First-principles data

* Hg3La [P6_3/mmc]: r2SCAN meta-GGA formation energy from the elements -0.5 eV per atom
* Ca2Na3SbS6 [C2/m], (131) surface plane: r2SCAN meta-GGA specific surface energy 0.4 J/m²